Simulation summary

At the r2SCAN+rVV10 level, MoCl5 adsorbed on a full inhibitor layer of methanesulfonic acid (bound by MeSO3H + OH* → CH3SO3* + H2O; 3.4 per nm²) on a-SiO2 with a surface OH coverage of 4.1 per nm² (surface cell area 1.45 nm²) (remark: one patch of a glass that a learned potential made; the slab has a lower form) shows a d_min(Mo_molecule–O_inhibitor) of 2.32 Å, a vertical distance of the precursor's Mo above the undisturbed layer's highest heavy atom of 1.5 Å and a net charge of the adsorbed molecule by Bader charge analysis of -0.05 e.
According to r2SCAN+rVV10, MoO2Cl2 adsorbed on a full inhibitor layer of butylphosphonic acid (bound by BuPO3H2 + OH* → PC4H10O3* + H2O; 3.4 per nm²) on amorphous MoO3 with 4.1 OH/nm² (model of the native oxide on Mo) (surface cell area 1.46 nm²) (remark: one patch of a glass that a learned potential made) has a d_min(Mo_molecule–O_inhibitor) of 2.39 Å, a vertical distance of the precursor's Mo above the undisturbed layer's highest heavy atom of -1.1 Å and a net charge of the adsorbed molecule by Bader charge analysis of -0.05 e.